Simulation summary

When a Te-for-Br substitution (next to 2 Mg and 1 Ni) in Mg$_{2}$NiBr$_{6}$ (C2/m) (1 of 18 replaced) is calculated with r2SCAN+rVV10, the a-axis length is 14.33 angstrom, the unit-cell parameter b is 3.779 angstrom, the c is 8.914 angstrom, the average bond length at the dopant site (3 nearest neighbors) is 2.741 angstrom and the volume change per atom is 1.647 %.
When an atomically thin sheet of YZnPS is calculated with r²SCAN, the ionisation energy is 6.5 eV.
We ran r2SCAN+SOC on Ti$_{3}$InN (Cmmm) and found that its N(E) within ~0.4 eV of E$_{F}$ is 0.634 states/eV per atom.
We ran r²SCAN on the (10-11) face of NbCu$_{2}$ (P6/mmm) (film thickness 10.5 Å) and found that its N(E) within ~0.2 eV of E$_{F}$ is 0.442 states/eV per atom.
When the (100) face of zinc tantalate (ZnTa$_{2}$O$_{6}$) (P4$_{2}$/mnm) (film thickness 9.5 Å) is calculated with HSE, the electron affinity is 3.9 eV.
We ran r²SCAN on Y$_{2}$PtAs$_{2}$ (P6$_{3}$mc) and found that its N(E) within ~0.2 eV of E$_{F}$ is 0.164 states/eV per atom.
When the (100) face of BaPt$_{2}$GeBi (P2$_{1}$/m) (film thickness 9.5 Å) is calculated with HSE12 (remark: doubtful: it includes the strain energy of another functional's geometry), the γ$_{surf}$ is 0.7 J/m².
When a B-for-N substitution in Hf$_{4}$CN (I4$_{1}$md) (1 of 6 replaced) is calculated with MVS, the N(E) within ~0.4 eV of E$_{F}$ is 0.400 states/eV per atom.
We ran vdW-DF2 on CdZn$_{7}$S$_{6}$Te$_{2}$ (P3m1) and found that its calculated ε(lowest unoccupied) − ε(highest occupied) is 0.016 eV.
We ran PET-MAD-S 1.6 (machine-learned potential) on a Ba-for-Rb substitution in RbF$_{2}$ (I4/mmm) (1 of 8 replaced) and found that its substitution energy is -6.4 eV.
When the (110) face of Y$_{3}$PdZn$_{2}$ (P4/mmm) (film thickness 7.5 Å) is calculated with SG4 (remark: doubtful), the N(E) within ~0.2 eV of E$_{F}$ is 0.962 states/eV per atom.
When Ca$_{2}$IrO$_{4}$ (Cmmm) is calculated with rSCAN, the N(E) within ~0.4 eV of E$_{F}$ is 0.408 states/eV per atom.
We ran HSE on a neutral Zr vacancy defect in HfZr$_{2}$Ti$_{2}$N$_{5}$ (Immm) (50-atom host supercell, chemical potentials taken from the elemental phases) (remark: doubtful: it includes the strain energy of another functional's geometry) and found that its formation energy is 2.7 eV.
We ran HSE12 on the (11-20) face of Fe$_{3}$Ga$_{2}$ (R-3m) (film thickness 8.1 Å) and found that its calculated band-gap energy is 0.0 eV.
When Ag3Al (P-6m2) is calculated with r2SCAN-L (remark: doubtful: it includes the strain energy of another functional's geometry), the E$_{form}$ is 0.0 eV per atom.
When vanadyl phosphate (VPO$_{5}$) (P4/nmm) is calculated with HSE06+D3, the calculated direct band gap is 3.415 eV and the direction-averaged hole mass m$_{h}$ (harmonic mean) is 1.950 m0.